Q: What does r2SCAN give for Cu1 Nb1 Te2 in P21/m (r2SCAN structure, axes b < a < c)?
A: The average carrier speed at the Fermi level is 3.45 ×10⁵ m/s.